Simulation summary

Compound & Space group & Method & Result \\
\hline
Yb4Bi3 & I-43d & the free ion's multiplets & free-ion μ_eff of the f ion at 300 K 0.00 μ_B \\
Ca5IrZn4 & P-1, No. 2 & r²SCAN & density 4.28 g cm⁻³; energy relative to competing phases 9 meV atom⁻¹; cohesive energy per atom 2.65 eV per atom; density of states at the Fermi energy 0.64 per eV per atom \\
RbTlTe & F-43m, No. 216 & HSE06 & theoretical smallest direct gap 2.14 eV \\
Rb2BaAu4Te4 & Pmm2, No. 25 & r²SCAN & ΔE_f -0.81 eV per atom \\